| formula | space group | case | theory | remark | result |
|---|---|---|---|---|---|
| MoOCl<sub>4</sub> bound to hydroxylated monoclinic ZrO<sub>2</sub>(-111), areal density of bridging OH 4.5/nm² | - | coverage 0.75 per nm², intact | rev-vdW-DF2//r2SCAN+rVV10 | not checked against measurements; a bond of the surface opens | binding energy to the surface (negative if bound) -2.03 eV |
| Cu(110) slab, initially bare, with I surface coverage of 8.4 atoms per square nanometre | - | removal of one surface atom as CuI2(g), 0.72 nm² cell | r2SCAN+rVV10 | not checked against measurements; a rebuilt layer, which a real surface needn't reach; an upper bound | E<sub>removal</sub> (easiest site found, any ligands from the surface) 2.00 eV |
| GaN | P6<sub>3</sub>mc, #186 | Ge substituting for Ga at an extrinsic stacking fault (ESF) on (0001), charge +1 | HSE06 on r2SCAN geometries | not checked against measurements | dopant segregation energy at the site closest to the fault plane, taken from the side of the polar fault with the lower dopant energy, negative values meaning segregation is favored 0.095 eV; minimum segregation energy over sites near the planar fault, for the side of the polar fault on which the defect has the lower energy, negative if bound to the fault 0.006 eV |
| polar o-Hf<sub>0.5</sub>Zr<sub>0.5</sub>O<sub>2</sub> with 6.25% of the cations replaced by Ga and 1.56% of the O sites left vacant as compensation | - | clamped to the polar phase's (111) plane at +1% biaxial strain, in its own lowest orientation, one quasi-random Hf15Zr15Ga2O63 cell | DFT-LDA | not checked against measurements | shortest pseudocubic lattice parameter 4.999 Å; intermediate edge length of the pseudocubic cell 5.021 Å; longest cell edge in the pseudocubic setting 5.211 Å |
| (OH + H)/Si(100)-(2×1) (one pair per dimer, all OH on one side of the row) | - | C atom (bonded to 3 H and N; one of 8 alike) of intact adsorbed Zr(NMe2)4, coverage 0.85 per nm² | PBEsol ΔSCF on r2SCAN+rVV10 geometries | not checked against measurements; at best metastable, as a reacted form is lower | ΔE<sub>b</sub>(C 1s) vs. gas-phase Zr[N(CH3)2]4 (C bonded to 3 H and N) -1.44 eV |
| SrAl2Si2 | P-3m1 | r2SCAN structure | HSE06 + Boltzmann transport with a constant relaxation time | the same calculation in r2SCAN missed its lab check on Hall coefficients for a constant mean free path; its Fermi surface is small, so slight doping could change this greatly; the mean Hall coefficient's sign depends on the scattering that is assumed; so anisotropic that a polycrystal's value can lie far from the mean | ordinary R<sub>H</sub> at 295 K (H ∥ a, low-field limit, negative if electron-like) 51.3 ×10⁻¹⁰ m³/C; ordinary weak-field Hall coefficient at 295 K with the field along the c axis (negative for electron-like carriers) 108 ×10⁻¹⁰ m³/C; ordinary R<sub>H</sub> at 295 K (low-field limit, directional average, negative if electron-like) 70.3 ×10⁻¹⁰ m³/C |
| IrAl | Pm-3m, #221 | bound F–vacancy pair, with the vacancy on the Al site,, F next to 8 Ir and 6 Al, including the vacancy's formation, F taken from F2 gas, removed Al referred to the pure element | DFT (r2SCAN) | not checked against measurements; the real crystal is probably full of vacancies, unlike this ideal one | solution energy without ZPE correction 1.47 eV; dissolution energy including zero-point vibrational energy 1.48 eV |
| gaseous WCl3Br | - | name: bromotrichlorotungsten | binary-encounter-Bethe (BEB) theory on Hartree-Fock orbitals with an ωB97M-V threshold | not checked against measurements; Hartree-Fock's electronic state may differ from DFT's | electron-impact total ionization cross section (TICS) at 70 eV 16.8 Å²; electron-impact total ionization cross section (TICS) at 100 eV 16.2 Å²; electron-impact total ionization cross section (TICS) at 200 eV 12.6 Å²; electron-impact total ionization cross section (TICS) at 500 eV 7.28 Å²; electron-impact total ionization cross section (TICS) at 1000 eV 4.38 Å² |
| Si<sub>4</sub>O<sub>5</sub>N<sub>2</sub> with an amorphous structure | - | one CO molecule, at one cell's lowest site, centred 2.86 Å from the nearest atom of the undisturbed glass, closest contact C to O 2.70 Å | PBE0-D3(BJ) on r2SCAN+rVV10 geometries | not checked against measurements; a learned potential made the glass; for the intact gas, which may also react with the glass | solution energy (relative to the free gas, negative if bound) -0.14 eV |
| amorphous Ga-Zn-O with Ga:Zn = 1:1 | - | O atom (neighbours Ga at 1.78 Å (which has 4 O), Ga at 1.82 Å (3 O); 3.84 Å from the defect) at an O vacancy holding one H (charge -1; as H on metal; the missing O was bonded to 2 Ga and 2 Zn; nearest metals Zn at 1.9 Å, Ga at 2.1 Å, Ga at 2.1 Å, Zn at 2.2 Å and Zn at 3.2 Å) | LAK ΔSCF on r2SCAN geometries | not checked against measurements; a learned potential made the glass; metals trap two of the electrons, and in HSE06 such forms are almost never as stable as charge +1; without the cell's charged background, about 0.2 eV higher per unit of positive charge | core-electron binding energy shift ΔCEBE of O 1s from the O mean in the defect-free film -1.24 eV |
| amorphous In-Ga-Zn oxide (In:Ga:Zn = 2:1:2) | - | O atom (bonded to 1 In, 1 Ga and 2 Zn; 3.23 Å from the defect) at interstitial H (charge -1; as a hydroxyl; nearest metals Zn at 2.4 Å, Ga at 2.5 Å, Ga at 2.6 Å, In at 2.8 Å and Ga at 2.8 Å) | DFT (r2SCAN) | such values missed their lab check; a learned potential made the glass; the structure isn't a minimum in HSE06; it may ionize in a larger cell; metals trap two of the electrons, and in HSE06 such forms are almost never as stable as charge +1; includes a lasting rearrangement of the glass | oxygen-17 quadrupolar coupling C_Q 4.45 MHz; η (EFG) 0.59 |
| gaseous YCl3(NCMe)⁻ | - | doublet, anion of: (acetonitrile)trichloroyttrium | ωB97X-D3(BJ) | - | center–ligand internuclear distance R(Y–Cl) 2.513 Å; Y–N distance 2.198 Å; minimum bond angle θ(Cl–Y–Cl) 109 deg; maximum Cl-Y-Cl angle 111 deg; smallest Cl–Y–N valence angle 108 deg; largest chlorine–yttrium–nitrogen bond angle 110 deg |
| dissociation step MoO(NH)(OH)Cl(ad) → MoO(NH)Cl(ad) + OH(ad) on β-Mo<sub>2</sub>N(001) with mixed Mo/N termination | - | - | optB88-vdW//rev-vdW-DF2 | this method puts whole depositions too far uphill | reaction energy with each species adsorbed separately 0.87 eV |
| BiReO4 | Cmcm | r2SCAN structure, axes a < c < b | HSE06 + Boltzmann transport with a constant relaxation time | the same calculation in r2SCAN missed its lab check on Hall coefficients for a constant mean free path; the mean Hall coefficient's sign depends on the scattering that is assumed; so anisotropic that a polycrystal's value can lie far from the mean; numerically unsure, as it hardly conducts in one direction | ordinary R<sub>H</sub> at 295 K (H ∥ a, low-field limit, negative if electron-like) 1.59 ×10⁻¹⁰ m³/C; ordinary Hall effect (OHE) coefficient in a weak b-axis magnetic field at 295 K (negative for electrons) 0.297 ×10⁻¹⁰ m³/C; ordinary weak-field Hall coefficient at 295 K with the field along the c axis (negative for electron-like carriers) -0.532 ×10⁻¹⁰ m³/C; ordinary R<sub>H</sub> at 295 K (low-field limit, directional average, negative if electron-like) 0.451 ×10⁻¹⁰ m³/C |
| orthorhombic (Pca2_1) ZrO<sub>2</sub>(001) ferroelectric capacitor with Ti-terminated TiN(111) electrodes at zero bias | - | 8 cation planes thick, rock-salt TiN strained to fit the film, abrupt single-domain model, polarization counted from cubic fluorite | TASK on r2SCAN+rVV10 geometries | the same calculation in HSE06 missed its lab check; a band edge is near the Fermi level in r2SCAN+rVV10, so carriers may spill into the film | electron barrier Φ<sub>e</sub> at the interface with negative bound polarization charge 1.01 eV; Φ<sub>n</sub> (P pointing toward the interface) 0.16 eV; hole SBH at the interface on the tail side of the polarization vector 4.14 eV; depth of the valence-band maximum below the electrode Fermi level (P toward the interface) 4.98 eV |
| CH adsorbate layer on the mixed Mo–Si termination of tetragonal MoSi<sub>2</sub>(110) | - | 1.25 nm² cell | RPBE//rev-vdW-DF2 | not checked against measurements | average formation energy per adsorbate at a coverage of 0.8 nm⁻², relative to gas-phase CH<sub>4</sub> and H<sub>2</sub> 0.74 eV; average formation energy per adsorbate at a coverage of 2.4 nm⁻², relative to gas-phase CH<sub>4</sub> and H<sub>2</sub> 0.87 eV; average formation energy per adsorbate at a coverage of 5.6 nm⁻², relative to gas-phase CH<sub>4</sub> and H<sub>2</sub> 1.26 eV; average formation energy per adsorbate at a coverage of 6.4 nm⁻², relative to gas-phase CH<sub>4</sub> and H<sub>2</sub> 1.44 eV; average formation energy per adsorbate at a coverage of 8.0 nm⁻², relative to gas-phase CH<sub>4</sub> and H<sub>2</sub> 1.78 eV |
| Si<sub>2</sub> on the (10-15) surface of ruthenium | - | - | r2SCAN+rVV10//rev-vdW-DF2 | the same calculation in rev-vdW-DF2 missed its lab check; an adsorbate's atoms are at most weakly bonded to each other | E<sub>form</sub> using SiH<sub>4</sub> gas and H<sub>2</sub> gas as references -4.58 eV |
| the gas-phase dissociation SO2Cl → SOCl + O | - | - | CCSD(T)//ωB97X-D3(BJ) | not checked against measurements | D_0 3.59 eV |
| pair of neutral Br and Ta atoms in vacuum | - | lowest electronic state found, spin-unrestricted | scalar-relativistic PBE0 | unlike r2SCAN's | N↑ − N↓ at 0.4 Å separation 0.00; N↑ − N↓ at 1.3 Å separation 2; N↑ − N↓ at 1.4 Å separation 2; N↑ − N↓ at 1.5 Å separation 2; N↑ − N↓ at 1.6 Å separation 2; N↑ − N↓ at 1.8 Å separation 2 |
| a-Al<sub>2</sub>O<sub>3</sub> (7.2 OH/nm²) | - | band of the bend of OH bonded to Al (mixed with the Al-O stretch of OH bonded to Al; the higher in wavenumber of 2 such; 2 modes per cell), 1.1 nm² cell | rev-vdW-DF2 | not checked against measurements; one small patch, and a learned potential made the glass | surface-normal component of the infrared intensity per cell 7.0 km/mol |
| zinc-blende SiGe | - | rhenium replacing silicon (Re<sub>Si</sub>), an ordered alloy, net spin 1 μB at charge 0 and 0 μB at charge -1 | DFT (r2SCAN) | such values missed their lab check | relaxation energy in charge state 0, from the equilibrium geometry of charge state -1 0.04 eV; S<sub>HR</sub> in charge state 0, from the geometry of charge state -1 1.6; effective phonon energy ħΩ in charge state 0, along the 0/-1 configuration coordinate 25 meV; relaxation energy in charge state -1, from the equilibrium geometry of charge state 0 0.04 eV; S<sub>HR</sub> in charge state -1, from the geometry of charge state 0 1.6; effective phonon energy ħΩ in charge state -1, along the 0/-1 configuration coordinate 26 meV |
| the gas-phase reaction La(iPrCp)3 + HF → La(iPrCp)2F + iPrCpH | - | - | PBE0-D3(BJ) | not checked against measurements; the saddle lies below the separated products; the reactants first form a complex; the barrier from the reactants' complex may be much higher | one-step enthalpic barrier at 298 K, measured from the isolated reactants -23.2 kJ/mol; activation entropy at 298 K and 1 bar for a single step, relative to separated reactants -140 J/(mol K) |
| polar orthorhombic (space group No. 29) ZrO<sub>2</sub> with Ca on 3.12% of cation sites, compensating V_O on 1.56% and uncompensated V_O on 1.56% of O sites | - | stress-free, one quasi-random Zr31CaO62 cell | DFT (r2SCAN) | not checked against measurements | mean static dielectric constant at fixed strain 26.2; one third of the trace of the optical dielectric tensor 5.16; ε<sub>aa</sub>(0) at fixed strain, a being the long axis 21.9; strain-clamped static dielectric constant ε<sub>bb</sub> 27.4; ε<sub>c</sub> at fixed strain (static, polar axis) 29.3 |
| amorphous InGaZnO<sub>4</sub> cooled from the melt at 3 K/ps | - | Ga atom (bonded to 4 O; 2.62 Å from the defect) at an O vacancy holding one H (charge -1; as H on metal; the missing O was bonded to 2 In and 1 Ga; nearest metals Ga at 1.7 Å, In at 1.8 Å, In at 2.2 Å, Ga at 3.3 Å and Zn at 3.5 Å) | DFT (r2SCAN) | such values missed their lab check; a learned potential made the glass; it may ionize in a larger cell; metals trap two of the electrons, and in HSE06 such forms are almost never as stable as charge +1 | ⁷¹Ga quadrupolar coupling constant C_Q -18.0 MHz; η (EFG) 0.64 |
| NH2 adsorbed on Mo(110) precovered with 2.7 N(CH3)2 per nm² | - | 1.12 nm² cell | RPBE//rev-vdW-DF2 | the same calculation in rev-vdW-DF2 missed its lab check on clean surfaces | E<sub>form</sub> using NH<sub>3</sub> gas and H<sub>2</sub> gas as references -0.69 eV; ΔE<sub>ads</sub> relative to the clean surface (positive = weaker adsorption) 0.04 eV |
| pair of neutral Al and Ba atoms in vacuum | - | lowest electronic state found, relative to the separate atoms | scalar-relativistic LDA | not checked against measurements | two-body interaction energy at 2 Å separation 3.395 eV; two-body interaction energy at 2.2 Å separation 1.223 eV; two-body interaction energy at 2.4 Å separation 0.010 eV; two-body interaction energy at 2.6 Å separation -0.778 eV |
| perovskite SrTiO3 with 4 La for Sr and 4 Sc for Ti in 8 formula units | - | one quasi-random cell, stress-free, space group P1 | DFT (PBEsol) | not checked against measurements | lowest zone-center optical phonon frequency of the 40-atom cell without LO-TO splitting 64 cm⁻¹; maximum zone-center optical frequency ω<sub>max</sub> for the 40-atom cell excluding LO-TO splitting 752 cm⁻¹ |
| Si3N4 on the polar faces of Al0.25Ga0.75N | - | N atom (bonded to 2 Al at 1.89 to 1.92 Å and 2 Ga at 1.94 to 1.96 Å; 1.9 Å from the defect's centre; 1.3 Å into the Al0.25Ga0.75N from the interface at the metal face (0001) of Al0.25Ga0.75N) at an Al dangling bond (backed by three N) (charge 0; spin moment 1 μB; 0.7 Å into the Al0.25Ga0.75N from the interface at the metal face (0001) of Al0.25Ga0.75N) in a stack | PBEsol ΔSCF on HSE06 geometries | atoms' shifts narrowly missed their lab check; one small model of the interface | initial-state contribution to the N 1s core-level shift relative to the mean line position inside defect-free Al<sub>0.25</sub>Ga<sub>0.75</sub>N -0.19 eV; final-state contribution to the N 1s binding-energy shift relative to the mean line inside defect-free Al<sub>0.25</sub>Ga<sub>0.75</sub>N 0.03 eV |
| shorted BaTiO<sub>3</sub>-based FeCAP (P4mm phase, (001) orientation) with Pd(001) electrodes | - | 17 cation planes thick, ending in BaO, fcc Pd strained to fit the film, abrupt single-domain model, at the interface that the polarization points away from | r2SCAN+rVV10 | not checked against measurements | interlayer spacing between the last cation layer of the film and the first electrode layer 2.60 Å; buckling of the first electrode layer 0.46 Å; areal Bader charge density of the nearer half of the electrode 0.13 e/nm²; Bader atomic charge averaged over the film's outermost O atoms -1.22 e; signed distance from the film's outermost cation plane to its outermost oxygen atom (outward positive) 0.25 Å |
| an extra Ru atom in amorphous SiBCN with 8% H | - | charge 0, mean over cells | PBEsol on r2SCAN geometries | not checked against measurements; the glass is a bond-switching model; the guest binds to a flaw of the glass in some cells; a saddle is unconfirmed; may be too low, as a lower state was found | migration energy barrier to a distance of 10 Å, referenced to the lowest site 3.96 eV |
| unsupported (-101) nanosheet comprising 8 cationic layers of m-HfO<sub>2</sub> (P21/c) | - | at -3% biaxial strain, bare | PBEsol on r2SCAN+rVV10 geometries | not checked against measurements | E<sub>surf</sub> (mean of both faces, relative to the equally strained crystal) 1.4 J m⁻²; E − E<sub>bulk</sub>(monoclinic P21/c, unstrained) 431.2 meV per cation; energy of the bulk counterpart under the same strain above the strain-free bulk P21/c phase 63.3 meV per cation; absolute value of the vacuum-level discontinuity across the film 0.00 eV |
| dissociation of adsorbed CH<sub>3</sub>Br into adsorbed CH<sub>3</sub> and Br on the Al/Sc-terminated Al<sub>3</sub>Sc(111) surface | - | - | harmonic transition-state theory on optB88-vdW//rev-vdW-DF2 | the same calculation in rev-vdW-DF2 missed its lab check on barriers | log10 k<sub>fwd</sub> (s⁻¹) at 200 °C 10.3; log10 k<sub>fwd</sub> (s⁻¹) at 300 °C 10.9; log10 k<sub>fwd</sub> (s⁻¹) at 400 °C 11.4; log10 of the reverse reaction rate per site in s⁻¹ at unit coverages and 300 °C -3.5; log10 of the reactive sticking coefficient at 300 °C 0.0 |